Task: estimate the r2SCAN result for the (11-20) surface of SrGeTeO6 (P312) (ending in 2 O over O).
Answer: outer atoms move out from slab middle (O) 0.07 Å

Q: What does r2SCAN give for the (20-1) surface of CuAl (C2/m) (ending in Al over Cu)?
A: The outer atoms move out from slab middle (Al) is -0.36 Å.